## Sn2PtS5Se, neutral missing S atom (site 3 of 5) in a sheet, simulation box of 27 atoms
r²SCAN results
remark: doubtful
electron affinity (EA): 4.67 eV

## Ti6MoCu(100) slab (I4/mmm), 10.7 Å thick
r2SCAN+SOC results
remark: doubtful: it includes the strain energy of another functional's geometry
E_surf: 1.92 J m⁻²

## WVS2Te2 (P-6m2), In dopant on a vanadium site, on 1 of 4 sublattice sites
GGA-PBEsol results
remark: doubtful: it includes the strain energy of another functional's geometry
substitution energy E_sub: 2.76 eV

## cotunnite-type manganese(II) fluoride(001) slab (Pnma), 13.7 Å thick
vdW-DF2 results
remark: not the ground state
valence band maximum below the vacuum level: 5.96 eV

## AgSn2As3 (Cc)
PET-OMat-S (machine-learned potential) results
Hill shear modulus: 16.39 GPa
Young's modulus (Voigt–Reuss–Hill average): 44.09 GPa
νH: 0.345
longitudinal sound speed in the polycrystalline material: 3.568 km s⁻¹
shear sound speed (polycrystalline): 1.735 km s⁻¹
θD^el: 189.0 K

## Y3NiGa3Si2 (P-62m), (10-10) surface, 17.6 Å film
DFT-LDA results
remark: doubtful: it includes the strain energy of another functional's geometry
E_surf: 1.32 J m⁻²

## LaScGa2 (P4/mmm), neutral La vacancy, 32-atom cell
OFR2 results
electronic density of states near the Fermi level (within about 0.4 eV): 0.645 states/eV per atom

## HgZnSe2(110) slab (I-42d), 8.3 Å thick
r²SCAN results
electron affinity (EA): 4.34 eV

## MoVSn2S8 (P3m1), Te substituting for S (site 2 of 8), 1 in 32
r2SCAN+D3(BJ) results
substitution energy E_sub: 1.37 eV

## HfNb2VN4(11-20) slab (P3m1), 7.4 Å thick
r²SCAN results
remark: doubtful: differences from other cells or methods may come from unequal k-meshes, smearings or other settings
highest spin moment of any atom: 1.456 μB

## hafnium disilicide (C2/c), Pb dopant on a Si site (next to 6 Hf and 2 Si), on 1 of 20 sublattice sites
HSE12s results
electronic density of states near the Fermi level (within about 0.4 eV): 0.235 states/eV per atom

## MgHgSe2 (P1), Sb dopant on a Hg site (site 1 of 2), on 1 of 8 sublattice sites
HSE results
theoretical largest Eg near the Fermi energy: 1.212 eV
theoretical E_LUMO − E_HOMO: 0.000 eV

## GaAl4P2As3 (I-4m2)
PET-MAD-S 1.6 (machine-learned potential) results
E_form: -0.61 eV per atom

## Ga4P2AsSb (P222_1), Te dopant on an As site, on 1 of 4 sublattice sites
optB88-vdW results
remark: doubtful: it includes the strain energy of another functional's geometry
substitution energy E_sub: 0.82 eV

## MgIn2Ga9 (P4/mmm), Pb substituting for In, 1 in 8
mBEEF results
electronic density of states near the Fermi level (within about 0.4 eV): 0.371 states/eV per atom

## Co8Au (I4/mmm), (001) surface, 7.1 Å film
GGA-PBEsol results
net magnetization: 1.54 μB per atom